compound & space group & system & theory & remark & cell spin magnetic moment [μ_B] & maximum spin magnetic moment on a single atom [μ_B] \\
\hline
Na2 O1 Te1 & P31m & nitrogen atom occupying an oxygen lattice site (NO) (next to 3 Na and 1 Te), 16.7% N substitution & PBEsol0 & doubtful: the moment doesn't fit the electron count, so bands are partly filled on this k-mesh & 1.495 & 0.591 \\
Mo1 S3 Se1 W1 & R3m & antimony atom occupying a selenium lattice site (SbSe), -1.5% biaxial strain in the (0001) plane (indexed on the ordered cell), 1 in 4 & HSE & doubtful & 0.000 & 0.000 \\
BiSbSe2I2 & Pmn21 & P substituting for Se (next to 1 Bi and 2 Sb), 1 in 8 & PBE+D3(BJ) & - & 0.901 & 0.114 \\
Ca1 Cl1 F1 & P4/nmm & oxygen atom occupying a fluorine lattice site (OF), doped with 12.5% oxygen and biaxially strained by +0.75% in the (001) plane & LDA & - & 0.999 & 0.466 \\
cubic WO$_{3}$ & - & neutral oxygen vacancy (VO), calculated in a cell of 32 atoms & GGA-PBE & doubtful: the moment doesn't fit the electron count, so bands are partly filled on this k-mesh & 0.665 & 0.135 \\
Ge2 Sc2 Te5 & P$\bar{3}$m1 & iodine atom occupying a tellurium lattice site (ITe) (next to 3 Sc), sublattice concentration 1/20 & LDA & doubtful & 0.001 & 0.000 \\
wolframite-type MnMoO$_{4}$ & P2/c & indium atom occupying a manganese lattice site (InMn), sublattice concentration 1/4 & r²SCAN & not the ground state; doubtful: the moment doesn't fit the electron count, so bands are partly filled on this k-mesh & 14.92 & 4.329 \\
Ca1 Te2 & Pa$\bar{3}$ & arsenic atom occupying a tellurium lattice site (AsTe), sublattice concentration 1/16 & PBE+D3(BJ) & - & 1 & 0.265 \\
β-Ge$_{3}$N$_{4}$ & - & indium atom occupying a germanium lattice site (InGe), sublattice concentration 1/12 & GGA-PBEsol & doubtful: the moment doesn't fit the electron count, so bands are partly filled on this k-mesh & 0.852 & 0.084 \\
M'-type YTaO$_{4}$ & - & neutral hydrogen interstitial ($\mathrm{H_{i}}$), calculated in a cell of 24 atoms & r²SCAN & - & 1 & 0.483 \\
HfZrO4 & Pc & neutral Zr vacancy, 24-atom cell & GGA-PBEsol & doubtful: the run may have ended in a false, metastable or unconverged electronic or spin state & 0.001 & 0.001 \\
Ge3Si3N8 & P3 & neutral N vacancy (site 3 of 8), 28-atom cell & LDA & - & 1 & 0.099 \\
Hf2 O8 Ti1 Zr1 & C222 & nitrogen atom occupying an oxygen lattice site (NO) (next to 1 Hf, 1 Ti and 1 Zr), sublattice concentration 1/32 & GGA-PBEsol & - & 1 & 0.532 \\
rutile (TiO$_{2}$) & - & nitrogen atom occupying an oxygen lattice site (NO), sublattice concentration 1/16 & GGA-PBE & - & 1 & 0.531 \\
Na3As-type Na$_{3}$Sb & - & magnesium atom occupying a sodium lattice site (MgNa) (11-fold site), sublattice concentration 1/18 & HSE03 & doubtful & 0.500 & 0.010 \\
Ga7FeSe8 & Cm & middle pair & MS2 & doubtful: the moment doesn't fit the electron count, so bands are partly filled on this k-mesh & 7.774 & 3.151 \\